Computed values

When the band of the C-C stretch of CH3 bonded to C (one mode per cell) at the reacting site after the step Hf-O-H* + ZnEt2 → Hf-O-ZnEt* + C2H6 (earlier: HfCl4 binds at O-H and loses Cl as HCl, then H2O replaces the grafted group's Cl with OH, releasing HCl (three times)) on α-cristobalite SiO2(101) with 4.9 single silanols per nm² (1.6 nm² cell) is calculated with rev-vdW-DF2 (remark: the product may have lower forms), the avg. bond length (stretching bonds) is 1.535 Å.

When the band of the Ga-O stretch of O bonded to Ga and Si (mixed with the Si-O stretch of O bonded to Ga and Si; one mode per cell) at the reacting site before the step O-SiH3* + H2O → O-SiH2(OH)* + H2 (earlier: SiH3(NiPr2) binds at O-H and loses NiPr2 as HNiPr2) on amorphous InGaZnO$_4$ with a surface OH density of 6.9 nm⁻² (simulation cell of 1.2 nm²) is calculated with DFT (PBEsol) (remark: one small patch, and a learned potential made the glass), the avg. bond length (stretching bonds) is 1.796 Å.

When the band of the Mo-N stretch of N bonded to two C and Mo (mixed with the skeletal bend at Mo bonded to three N and Si; symmetric N-C stretch of CH3 bonded to N; one mode per cell) at the reacting site after the step Si-H* + Mo(NtBu)2(NMe2)2 → Si-Mo(NtBu)2(NMe2)* + HNMe2 on Si(100)-(2×1), with one H on each dimer atom (1.2 nm² cell) is calculated with r2SCAN+rVV10 (remark: the product may have lower forms), the avg. bond length (stretching bonds) is 1.950 Å, the longitudinal Cartesian force constant between the bonded atoms is 19.8 eV/Å² and the share of the assigned vibration in the band is 33 %.

When the band of the O-C stretch of CH3 bonded to O (2 modes per cell) at the reacting site after the step N-H* + Si(nPr)(OMe)3 → N-Si(nPr)(OMe)2* + MeOH on β-Si3N4(0001) with 6.0 NH2 and 6.0 NH per nm² (1.5 nm² cell) is calculated with r2SCAN+rVV10 (remark: the product may have lower forms), the avg. bond length (stretching bonds) is 1.422 Å, the longitudinal Cartesian force constant between the bonded atoms is 21.1 eV/Å² and the share of the assigned vibration in the band is 74 %.